Computed values

Mn2PI (space group P3m1); r2SCAN (remark: not the ground state); magnetic moment per atom: 2.39 μ_B/atom
Co3Fe (space group P-6m2); PBE; magnetic moment per atom: 1.81 μ_B/atom